{"formula": "fcc Cu Σ5 (310)[001] symmetric tilt grain boundary with Mn segregant", "case": "substituted for Cu, areal solute concentration 2.47 atoms/nm²", "xc": "PBEsol + Landauer transport", "remark": "the same calculation in r2SCAN missed its lab check on pure metals' clean boundaries; the functionals differ widely on the added resistance; what a magnetic solute adds depends strongly on the functional; may not be converged", "AR_↑ [fΩ m²]": 0.312, "RA_↓ [fΩ m²]": 0.555}
{"formula": "Co_Al substitution at the Σ3 (112)[11̄0] STGB in CsCl-type NiAl", "case": "solute coverage 4.98 atoms/nm²", "xc": "r2SCAN + Landauer transport", "remark": "this method missed its lab check on pure metals' clean boundaries; the solute changed the boundary's structure; the functionals differ widely on the added resistance; what a magnetic solute adds depends strongly on the functional; the functionals differ on the solute's moment; may not be converged", "AR_↑ [fΩ m²]": 0.594, "RA_↓ [fΩ m²]": 1.50}